- Rh(cod)* ⟶ Rh(cyclo[CH2CH2CHCHCH2CHCHCH])* + H* over rhodium(100), cod: 1,5-cyclooctadiene: harmonic transition-state theory on r2SCAN+rVV10//rev-vdW-DF2 (remark: the same calculation in rev-vdW-DF2 missed its lab check on barriers) log10 of the forward rate constant in s⁻¹ (200 °C) 6.5, log10 of the forward rate constant in s⁻¹ (300 °C) 7.5, log10 of the forward rate constant in s⁻¹ (400 °C) 8.2, log10 of the backward rate constant in s⁻¹ (300 °C, per site at unit coverages) 4.7